Computed values

r²SCAN run on LuGaO3 (P63cm, No. 185), (11-20) surface finished: IP = 6.2 eV
HSE06, as a correction to r2SCAN+rVV10 run on CsNaLu2Te4 (R-3m, No. 166), (01-18) surface finished: HSE06 depth of the valence band maximum below the vacuum level = 4.65 eV, hybrid-functional (HSE06) electron affinity at the most stable facet = 2.76 eV
r2SCAN+rVV10 run on InGa2Sb2As (Cmc21) finished: elastic shear modulus = 33 GPa, elastic modulus = 82 GPa
the study of doping limits (r2SCAN, against HSE06's band edges) run on Cu5In2Al3O10 (C2/m, No. 12) finished: p-type doping limit above the VBM = -0.54 eV, n-type Fermi-level limit below EC = 1.57 eV
r²SCAN run on KW4N6 (P-6m2, No. 187) finished: volume per atom = 13 Å3/atom
r²SCAN run on YIr3 (P63/mmc, No. 194) finished: volume per atom = 18 Å3/atom
r²SCAN run on Co3Ir5 (Amm2) finished: maximum local moment m_max = 2.10 μB, magnetization = 0.91 T, Fermi-level spin polarization magnitude = 1 %, min(E_non-FM) − EFM = 17.3 meV per magnetic atom
r²SCAN run on Ca2LaMg2Ge2O8(AsO4) (Ibca, No. 73) finished: bulk elastic modulus = 126 GPa
r2SCAN+rVV10 run on LiGe10MoTe8Se4 (P3m1, No. 156) finished: volume per atom = 25 Å3/atom
r²SCAN run on Co2TiSi (Fm-3m) finished: mean formation energy of a set of vacancies = 1.39 eV
r2SCAN+rVV10 run on gallium(II) selenide (P-62c, No. 190) finished: formation energy per atom = -0.7 eV atom⁻¹ [experimental value: GaSe (phase not stated): formation enthalpy -38.5 kcal/mol (298 K)]
r²SCAN run on CdAl3PbAs5 (P1, No. 1) finished: electronic dielectric permittivity εel (r2SCAN meta-GGA) = 12.72
r2SCAN+rVV10, without spin-orbit coupling, over all directions run on KYS2 (R-3m, No. 166) finished: me* = 0.57 m_e
r²SCAN run on BaNb2WO6 (Amm2), no spin finished: formation energy per atom = -2.7 eV atom⁻¹
r²SCAN run on CoTe3 (P21/c, No. 14), (100) surface, slab: large finished: COOH adsorption energy (r2SCAN) = 0.10 eV, HCOO adsorption energy (r2SCAN) = 0.07 eV, ΔEad(COOH) − ΔEad(HCOO) from DFT with r²SCAN = 0.04 eV
r²SCAN run on RbSn2Ge3 (C2/m, No. 12) finished: formation energy per atom = -0.1 eV atom⁻¹
HSE06 run on RuBO3 (R-3c) finished: calculated bandgap = 2.3 eV
r²SCAN run on BiGa2AsO6 (R3) finished: calculated direct band gap = 3.84 eV
r²SCAN run on Ti2MoFe (Fm-3m), (110) surface finished: surface energy = 2.3 J/m2
r2SCAN+U+rVV10 run on Cu2O (Pbcm), (120) surface (remark: perhaps lowered by a distortion) finished: surface energy = 0.9 J/m2
r²SCAN run on CuMgBe2AlO5 (R3m, No. 160) finished: formation energy per atom = -2.6 eV atom⁻¹
r²SCAN run on Ag2CuSeBr2 (Imm2, No. 44), (010) surface finished: E_vac − EF = 5.9 eV
r²SCAN run on TaNbSi (P4/mbm, No. 127), (112) surface (remark: on (112), next to Ta) finished: r²SCAN barrier height ΔE‡ for dissociating adsorbed CH4 = 0.32 eV, kinetic barrier to dissociative adsorption of CH4 gas with the r2SCAN meta-GGA = 0.01 eV, transition-state (TS) energy for CH4 splitting at the r2SCAN level = 0.01 eV
HSEsol run on Mg24HgZn7O32 (P4/mmm, No. 123) finished: formation energy per atom = -2.5 eV atom⁻¹
r²SCAN run on nickel diphosphide (C2/c, No. 15) finished: formation energy per atom = -0.4 eV atom⁻¹
r²SCAN run on Hf8HgZn2C6Bi (P21/m, No. 11) finished: elastic shear modulus = 93 GPa, elastic modulus = 230 GPa
r²SCAN run on LaPd2 (Cmcm, No. 63) finished: formation energy per atom = -0.8 eV atom⁻¹
HSE06 run on mercury titanate (C2/m, No. 12) finished: calculated bandgap = 3.3 eV
r2SCAN+rVV10 run on NaSiSe2 (P2/m, No. 10), (100) surface finished: IP = 3.8 eV
r²SCAN run on Mg7Al22O40 (C2, No. 5) finished: elastic shear modulus = 106 GPa, elastic modulus = 268 GPa
r²SCAN run on Ca3ScAlSiS8 (P21/c, No. 14) finished: bulk elastic modulus = 43 GPa
r²SCAN run on Y3ZrTiPt3 (P-31m, No. 162) (remark: the magnetic order is undecided) finished: maximum local moment m_max = 0.82 μB, magnetization = 0.00 T, Fermi-level spin polarization magnitude = 0.00 %, min(E_non-FM) − EFM = -3.2 meV per magnetic atom